Simulation summary

MACE-MPA-0+D3(BJ) (machine-learned potential) predicts that Hg$_{2}$MgS$_{6}$Zn$_{3}$ (P3m1, no. 156) has a frequency of the lowest Γ-point optical mode (negative values denote imaginary frequencies) of 21.12 cm-1.
PET-OMAD-S (machine-learned potential) predicts that Zr4SnC2As (P-6m2) has a frequency of the lowest Γ-point optical mode (negative values denote imaginary frequencies) of 74.25 cm-1.
PET-OMat-S (machine-learned potential) gives L21 AlCo$_{2}$Nb a frequency of the lowest Γ-point optical mode (negative values denote imaginary frequencies) of 205.1 cm-1.
DFT-PBEsol predicts that ordered Na$_{0.5}$Rb$_{0.5}$BiTe$_{2}$ (C2, no. 5) has a frequency of the lowest Γ-point optical mode (negative values denote imaginary frequencies) of 20.52 cm-1.